compound & symmetry & system & method & result \\
\hline
TlCe2S6 & Immm & - & r2SCAN+rVV10 & volume 25.1 Å³/atom \\
AgGa₅Sn & No. 123 & - & r2SCAN meta-GGA & field gradient Vzz (Ag) -0.55 ×10²¹ V/m²; field gradient's asymmetry (Ag) 0.00; field gradient Vzz (Sn) -0.87 ×10²¹ V/m²; field gradient's asymmetry (Sn) 0.00 \\
Zn₃Mo₂O₉ & No. 11 & - & r2SCAN meta-GGA & elastic constant (C11) 91.0 GPa; elastic constant (C12) 38.0 GPa; elastic constant (C13) 23.3 GPa; elastic constant (C22) 128 GPa; elastic constant (C23) 35.6 GPa; elastic constant (C33) 69.7 GPa \\
MgNbZn₆ & No. 123 & - & r2SCAN meta-GGA & formation energy -0.07 eV/atom \\
La₂Fe₂Si₂N & No. 12 & - & r2SCAN meta-GGA & states at the Fermi level per eV per atom of its element (La 5d) 0.41; states at the Fermi level per eV per atom of its element (La 4f) 0.064; states at the Fermi level per eV per atom of its element (Fe 3d) 0.55; states at the Fermi level per eV per atom of its element (Si 3p) 0.17; states at the Fermi level per eV per atom of its element (N 2p) 0.076 \\
MgNiO₃ & No. 148 & - & HSE06 hybrid DFT & computed band gap 3.12 eV \\
La₂NiRh₂ & No. 64 & - & r2SCAN meta-GGA & nearest neighbours (Ni–Rh) 2.55 Å; nearest neighbours (La–Rh) 2.94 Å \\
KReF₅ & No. 15 & - & r2SCAN meta-GGA & mean Bader charge (K) 0.92 e; mean Bader charge (Re) 2.56 e; mean Bader charge (F) -0.70 e \\
Ta₄CoC₂ & No. 63 & - & r2SCAN meta-GGA & electrons per atom (filled shells, Ta 5d) 3.9; band centre from the Fermi level (filled shells, Ta 5d) -3.40 eV; electrons per atom (filled shells, Co 3d) 7.8; band centre from the Fermi level (filled shells, Co 3d) -2.50 eV; electrons per atom (filled shells, C 2p) 3.3; band centre from the Fermi level (filled shells, C 2p) -4.81 eV \\
TiNbNi & No. 70 & - & r2SCAN meta-GGA & quadrupole coupling size (Nb) 89.5 MHz; highest NQR line (Nb) 14.4 MHz; field gradient Vzz (Ni) 3.57 ×10²¹ V/m²; field gradient's asymmetry (Ni) 0.63; quadrupole coupling size (Ni) 14.0 MHz; highest NQR line (Ni) 7.43 MHz \\
MgTi₄O₈ & No. 1 & - & r2SCAN+U & gap slope with pressure -36.6 meV/GPa; computed gap slope with log volume 5.16 eV; log moment slope with log volume 0.34; hydrostatic bulk modulus 141 GPa \\
ordered K₀.₅Na₁.₅PaSe₃ & No. 12 & - & r2SCAN+rVV10 & sizes of spin moments (with spin-orbit coupling, Pa) 0.86 μB \\
RbCaNpBr₆ & No. 163 & - & r2SCAN+U & volume 40.5 Å³/atom \\
Tb₂Mg & No. 139 & - & r2SCAN meta-GGA & electrons outside the atoms per formula unit 0.09 \\
Y4NS3 & I4/mmm & - & r2SCAN meta-GGA & absorption of a small sphere in water (400 to 700 nm) 48 μm²/μm³; absorption of a small sphere in water (700 to 1350 nm) 5.0 μm²/μm³ \\
FrIrO₃ & No. 194 & 193Ir Mössbauer spectrum & r2SCAN meta-GGA & isomer shift against Ir metal (Ir) 0.06 mm/s \\
CsHg₂Br₅ & No. 11 & - & HSE06 hybrid DFT & computed least direct gap 3.03 eV; computed band gap with spin-orbit coupling 2.89 eV; computed least direct gap with spin-orbit coupling 2.89 eV \\
HoMo₂SbO₉ & No. 15 & - & r2SCAN meta-GGA & electron mass (at 20° from c) 1.9 m_e; electron mass (along b) 3.3 m_e; electron mass (at 20° from the normal to the bc plane) 3.5 m_e \\
SrCa2Au & Pnma & - & r2SCAN meta-GGA & plasma frequency 2.19 eV; rms Fermi velocity 2.83 ×10⁵ m/s; resistivity times mean free path 32.2 ×10⁻¹⁶ Ω m²; lowest plasma frequency 2.07 eV; highest plasma frequency 2.29 eV; resistivity times mean free path along best axis 31.4 ×10⁻¹⁶ Ω m² \\
Rb₂MgGaSb₂ & No. 72 & - & r2SCAN+rVV10 & wavelength (dip in reflectance) 470 nm; reflectance (dip in reflectance) 31 % \\
Ag4SnBr6 & Cm & - & r2SCAN+rVV10 & electrons per atom (filled shells, Ag 4d) 9.9; band centre from the valence band top (filled shells, Ag 4d) -3.17 eV; electrons per atom (filled shells, Sn 5s) 1.9; band centre from the valence band top (filled shells, Sn 5s) -6.04 eV; electrons per atom (filled shells, Sn 5p) 1.5; electrons per atom (filled shells, Br 4p) 5.5 \\
DyRhZn & Pnma & - & r2SCAN meta-GGA & nearest neighbours (Rh–Zn) 2.61 Å; nearest neighbours (Dy–Rh) 2.88 Å \\
Zr₂Cu & No. 12 & - & r2SCAN meta-GGA & bulk modulus 109 GPa \\
RbAu₂In₂ & No. 12 & - & r2SCAN meta-GGA & field gradient Vzz (Rb) -4.42 ×10²¹ V/m²; field gradient's asymmetry (Rb) 0.56; quadrupole coupling size (Rb) 14.3 MHz; highest NQR line (Rb) 7.50 MHz; field gradient Vzz (In) -4.48 ×10²¹ V/m²; field gradient's asymmetry (In) 0.50 \\